uncovered Ru(0001) surface, reaction SiMe3* → SiMe2* + Me* (further dissociation; following SiMe3(NMe2) → SiMe3* + NMe2*; the grafted Si is bonded to three Ru of the surface), slab model with a 1.01 nm² lateral cell | r2SCAN+rVV10 (remark: not checked against measurements) | reaction energy: -0.23 eV | reaction energy (to the product, at the best site found): -0.29 eV
reaction Mo(CH3C(CH2)(CH3)N)((CH3)3CN)* → Mo((CH3)3CN)* + CH3C(CH2)(CH3)N* on Mo/N-terminated β-Mo2N(001) | RPBE//rev-vdW-DF2 (remark: this method puts whole depositions too far uphill; the program warned about an electronic state) | reaction energy (each species adsorbed separately): 1.27 eV
the reaction CH3NCH2* → CH3N* + CH2* on Si-terminated CoSi2(111) | r2SCAN+rVV10//rev-vdW-DF2 (remark: not checked against measurements) | reaction energy (each species adsorbed separately): 0.24 eV
elementary step CH3CCHC* → CH3C* + CHC* on NiSi(111) with mixed Ni/Si termination | RPBE//rev-vdW-DF2 (remark: not checked against measurements) | reaction energy (each species adsorbed separately): 0.87 eV
non-crystalline Si3N4 with 4.3 surface NH2 and 4.3 surface NH per square nanometer, reaction N-H* + Si2Cl6 → N-Si(SiCl3)Cl2* + HCl, 1.16 nm² of surface per supercell | r2SCAN+rVV10 (remark: not checked against measurements; its edge-sharing tetrahedra may be unusually reactive; one patch of a glass that a learned potential made; the adsorbed by-product has given its proton to another atom; the slab has a lower form) | reaction energy (from the separated reactants to the adsorbed products): -1.23 eV | desorption energy of the gaseous product: 0.90 eV
anatase TiO2(001) ALD starting surface with 4.7 terminal hydroxyls (OH) per nm², reaction O-H* + TiCl4 → O-TiCl3* + HCl (first ligand exchange), slab model with a 1.28 nm² lateral cell | RPBE//r2SCAN+rVV10 (remark: not checked against measurements; other bonds change too) | reaction energy (from the separated reactants to the separated products): 0.26 eV | reaction energy (from the separated reactants to the adsorbed products, before desorption): 0.18 eV | desorption energy of the gaseous product: 0.08 eV
BHCl(ads) → BCl(ads) + H(ads) on the Rh(211) surface | RPBE//rev-vdW-DF2 (remark: not checked against measurements) | reaction energy (each species adsorbed separately): -0.50 eV
dissociation of SiOC(CH3)(CHC(CH3)(O))* into acac* and Si* on Mo(321), acac: acetylacetonate | rev-vdW-DF2 (remark: not checked against measurements) | reaction energy (each species adsorbed separately): -0.70 eV
WOCl(ads) → WO(ads) + Cl(ads) on the W(110) surface | optB88-vdW//rev-vdW-DF2 (remark: this method puts whole depositions too far uphill) | reaction energy (each species adsorbed separately): 0.61 eV
a-HfO2 with a surface OH coverage of 6.7 per nm², reaction EtI → I* + C2H5* (EtI = iodoethane), 1.19 nm² of surface per supercell | HSE06-D3(BJ)//r2SCAN+rVV10 (remark: not checked against measurements; one patch of a glass that a learned potential made) | reaction energy (from the separated reactants to the adsorbed products): -1.61 eV
decomposition of adsorbed CH2C(O)CHN(CH2)CH2O to adsorbed CH2NCHC(CH2)O and adsorbed HCHO on the Cu(111) surface | rev-vdW-DF2 (remark: not checked against measurements) | reaction energy (each species adsorbed separately): 0.73 eV
a-SiO2 with a surface OH coverage of 4.1 per nm², reaction [C6H4N3]* + Ru(EtCp)2 → EtCp* + [C6H4N3]Ru(EtCp) (Ru(EtCp)2 = bis(ethylcyclopentadienyl)ruthenium) at a full inhibitor layer of benzotriazole (bound by benzotriazole + OH* → C6H4N3* + H2O; 2.1 per nm²), less one molecule per cell,, 1.45 nm² of surface per supercell | HSE06-D3(BJ)//r2SCAN+rVV10 (remark: not checked against measurements; one patch of a glass that a learned potential made; the reference layer relaxed to a lower form; the slab has a lower form) | reaction energy (from the separated reactants to the adsorbed products): 1.84 eV
decomposition of adsorbed Ir(CH2CHCH2)(CO)2 to adsorbed Ir(CH2CHCH2)(CO) and adsorbed CO on the Ir(111) surface | RPBE//rev-vdW-DF2 (remark: this method puts whole depositions too far uphill) | reaction energy (each species adsorbed separately): -0.46 eV
bare TiN(100), reaction MoCl5 → MoCl5* (between the inhibitors) at a full inhibitor layer of benzotriazole (bound by benzotriazole → C6H4N3* + ½ H2; 5.0 per nm²), less one molecule per cell,, 1.78 nm² cell | rev-vdW-DF2//r2SCAN+rVV10 (remark: not checked against measurements) | reaction energy (from the separated reactants to the adsorbed products): -0.80 eV
CH2N(ads) → HCN(ads) + H(ads) on the Co(0001) surface | rev-vdW-DF2 (remark: not checked against measurements) | reaction energy (each species adsorbed separately): -0.21 eV
bare Si(001)-(2×1) surface, biaxial strain −1.5%, reaction As (adatom) + Si (top layer) → As (top layer) + Si (adatom) (an adatom's exchange into the top layer), slab model with a 2.29 nm² lateral cell | HSE06-D3(BJ)//r2SCAN+rVV10 (remark: not checked against measurements) | reaction energy: 0.22 eV | reaction energy (to the product, at the best site found): -0.39 eV